Simulation summary

Task: estimate the r2SCAN ΔSCF on r2SCAN+rVV10 geometries result for a C atom (bonded to 3 H and Al, and to Ru of the surface; one of 2 alike) of intact adsorbed AlMe2Cl on bare Ru(0001) surface (adsorption density 0.99 nm⁻²) (remark: not checked against measurements; at best metastable, as a reacted form is lower).
Answer: C 1s binding energy plus the adsorbate-free surface's work function, minus the 1s binding energy of C bonded to 3 H and Al in gaseous AlMe2Cl -1.46 eV, initial-state part of the C 1s shift (relative to C bonded to 3 H and Al in gaseous AlMe2Cl, after adding the adsorbate-free surface's work function) 1.43 eV and final-state (screening) part of the C 1s shift (relative to C bonded to 3 H and Al in gaseous AlMe2Cl, after adding the adsorbate-free surface's work function) -2.89 eV

Task: estimate the PBEsol ΔSCF on r2SCAN+rVV10 geometries result for a C atom (bonded to 3 H and N; C-N 1.48 Å) of intact adsorbed SiMe3(NMe2) on bare monoclinic HfO2(-111) (coverage 0.76 per nm²) (remark: not checked against measurements).
Answer: XPS chemical shift of C 1s with respect to C bonded to 3 H and one N in gaseous (dimethylamino)trimethylsilane -0.19 eV